Computed values

## tetragonal GaRu$_{8}$ (space group I4/mmm)
HSE06 results
energy of formation: 0.01 eV/atom